{"compound": "hexagonal lanthanum oxide", "space_group": "P3̄m1, No. 164", "system": "F substitutional on O adjacent to a Ge substitutional on La (FO–GeLa), charge +1, spin 1/2, on the O site with 6 La at a mean 2.73 Å, about Cs symmetry, nucleus: La with 7 O at 2.34 to 2.70 Å, 3.48 Å from the atom with the most spin", "method": "HSE06", "remark": "this charge is never the stable one; the isotropic part lacks core polarization", "principal ¹³⁹La hyperfine value (smallest in size) [MHz]": 14.8, "principal ¹³⁹La hyperfine value (middle in size) [MHz]": 15.2, "principal ¹³⁹La hyperfine value (largest in size) [MHz]": 16.8}